Computed values

At the a tunnelling model on r²SCAN (VASP, relaxed, spin orbit: False) level, indium replacing silicon at site 1 (surrounded by 4 Ti and 3 Si) in atomic plane 1 of sample 3 of an amorphous Ti₀.₅₀Si₀.₅₀ contact on silicon shows a log10(ρc [Ω·cm²]) of -8.60. At the a tunnelling model on r²SCAN (VASP, relaxed, k points: 3) level, As for Si in plane 5 (site 1, with 4 Si as neighbours) at a contact of amorphous Ti0.50Si0.50 on Si, wide sample 1 shows a log10(ρc [Ω·cm²]) of -9.50. According to a tunnelling model on HSE06 with spin–orbit coupling, phosphorus in place of germanium at site 2, coordinated to 3 Ti and 3 Si, inside the amorphous Ti₀.₅₀(Si,Ge)0.50 layer contacting the Si₀.₅Ge₀.₅ substrate (sample 17) has a log10(ρc [Ω·cm²]) of -8.67. At the a tunnelling model on r²SCAN (VASP, unrelaxed) level, Ga substituting for Si in plane 2 (site 1, 4 Si neighbors) at the a-Ti₀.₃₃Si₀.₆₇/Si interface, sample 2 shows a log10(ρc [Ω·cm²]) of -9.27. According to a tunnelling model on r²SCAN (VASP, relaxed), Sb_Ge on the film side of the a-Ti₀.₅₀(Si,Ge)0.50/Si₀.₅Ge₀.₅ contact (sample 11, site 11, neighbors: 5 Ti + 2 Ge + 1 Si) has a log10(ρc [Ω·cm²]) of -8.76. According to a tunnelling model on HSE06 with spin–orbit coupling, sample 9 of the a-Ti₀.₅₀(Si,Ge)0.50/Si₀.₅Ge₀.₅ contact stack with As-for-Ge substitution in the amorphous layer (site 8, local environment: 6 Ti, 1 Ge) has a log10(ρc [Ω·cm²]) of -8.90. According to a tunnelling model on r²SCAN (VASP, relaxed), Al for Si in the film (site 11, with 7 Ti and 3 Si as neighbours) at a contact of amorphous Ti0.50(Si,Ge)0.50 on Si0.5Ge0.5, wide sample 3 has a log10(ρc [Ω·cm²]) of -9.05. At the a tunnelling model on HSE06 with spin–orbit coupling level, the Ga-for-Ge substitution at plane 5, site 5 (3 Ge + 1 Si coordination) in wide sample 3 of the a-Ti₀.₅₀(Si,Ge)0.50-on-Si₀.₅Ge₀.₅ contact shows a log10(ρc [Ω·cm²]) of -9.15. At the a tunnelling model on r²SCAN (our DFT code, unrelaxed) level, B substituting for Si in plane 3 (site 1, 4 Si neighbors) at the a-Ti₀.₅₀Si₀.₅₀/Si interface, sample 15 shows a log10(ρc [Ω·cm²]) of -9.35. According to a tunnelling model on r²SCAN (VASP, relaxed), Sb substituting for Si in plane 2 (site 1, 4 Si neighbors) at the a-Ti₀.₅₀Si₀.₅₀/Si interface, sample 15 has a log10(ρc [Ω·cm²]) of -9.32. According to a tunnelling model on r²SCAN (VASP, relaxed), P substituting for Si in plane 3 (site 4, 4 Si neighbors) at the a-Ti₀.₅₀Si₀.₅₀/Si interface, sample 14 has a log10(ρc [Ω·cm²]) of -9.33. At the a tunnelling model on r²SCAN (our DFT code, unrelaxed) level, Se for Si in plane 2 (site 1, with 4 Si as neighbours) at a contact of amorphous Ti0.50Si0.50 on Si, sample 19 shows a log10(ρc [Ω·cm²]) of -9.42. At the a tunnelling model on r²SCAN (VASP, relaxed, spin orbit: False) level, the indium impurity in a cavity of the amorphous Ti₀.₅₀(Si,Ge)0.50 overlayer at its contact with the Si₀.₅Ge₀.₅ substrate (site 1, neighbouring 1 Ti, 5 Ge and 2 Si, sample 15) shows a log10(ρc [Ω·cm²]) of -9.06. According to a tunnelling model on r²SCAN (VASP, relaxed), the B dopant occupying Si site 7 in the film of an a-Ti₀.₃₃(Si,Ge)0.67-on-Si₀.₅Ge₀.₅ contact (coordination 4 Ti + 2 Ge + 2 Si, sample 4) has a log10(ρc [Ω·cm²]) of -8.90. At the a tunnelling model on r²SCAN (VASP, relaxed) level, Al substituting for Si in plane 2 (site 1, 4 Si neighbors) at the a-Ti₀.₅₀Si₀.₅₀/Si interface, sample 14 shows a log10(ρc [Ω·cm²]) of -8.94. At the a tunnelling model on r²SCAN (VASP, relaxed) level, As substituting for Si in plane 2 (site 3, 4 Si neighbors) at the a-Ni₀.₅₀Si₀.₅₀/Si interface, sample 4 shows a log10(ρc [Ω·cm²]) of -9.27.